DFT results

CaLa2Zn [P4/mmm], under biaxial strain of +1.6% in the (100) plane, other dimensions fixed by PET-OMat-S (machine-learned potential) -> lowest optical phonon at the zone centre (negative if imaginary) 69.64 cm⁻¹
LaCu2InO4 [P-3m1], +3% biaxial strain parallel to (0001) by vdW-DF-C09 -> volume 16.7 Å³ per atom
SnGeO4 [Cmmm], +1.5% biaxial strain parallel to (001) by rigid-ion Morse (force field) -> energy relative to the unstrained cell 6.823 meV/atom, mean in-plane stress, positive in tension 6.687 GPa
Au3AgZn2 [P4/mmm] by DFT (PBEsol) -> formation energy -0.18 eV per atom
zinc sulfide [P6_222] by HSE06 hybrid DFT -> computed band gap 2.51 eV [experimental value: ZnS (zinc blende, F-43m): band gap 3.68 eV (direct, bulk)]
Ba4SSe3 [R-3m] by SevenNet-l3i5 (machine-learned potential) (remark: without LO-TO splitting) -> highest zone-center phonon frequency 173 cm⁻¹
Ti3Co2Cu3 [P-62m] by EAM (force field) -> volume 14.4 Å³ per atom
Zr3O [R-3c] by BEEF-vdW (remark: without LO-TO splitting) -> highest zone-center phonon frequency 424 cm⁻¹